{"compound": "CaMgS2", "space_group": "P4/mmm", "system": "+3.6% biaxial strain in the (001) plane, other dimensions held", "method": "LDA", "calculated E_gap [eV]": 1.97}